compound & space group & method & calculated band-gap energy [eV] \\
\hline
Ca3PuBr8 & R-3m & HSE06 & 1.64 \\
C14H13N3O2 & P-1 & HSE06 & 4.47 \\
Fe2AsP3 & Pm & HSE06 & 1.32 \\
Ag1 Al1 O8 Se2 & C2/m & HSE06 & 3.82 \\